Simulation summary

According to transition-state theory on rev-vdW-DF2//r2SCAN+rVV10 (no better than guessing on published processes), the initial uptake of bis(ethylcyclopentadienyl)ruthenium after the inhibitor acetylacetone (enol) (100 Pa; a full layer wherever it stays) on bare W(110) versus methylated amorphous SiO2 (a model of SiOCH), with 2.8 Si-CH3 and 1.4 OH per nm² (precursor at 10 Pa) (remark: this method missed its lab check on sticking probabilities; first steps on ideal surfaces, not a film's selectivity; one patch of a glass that a learned potential made; the slab may have a lower form; this approach missed its lab check on selectivity; uptake on SiOCH may be too high; uptake on W(110) may be too high) has a log10 of the uptake rate ratio of W(110) to SiOCH at 250 °C of 1.4 and a log10 of the uptake rate ratio of W(110) to SiOCH at 350 °C of 0.4.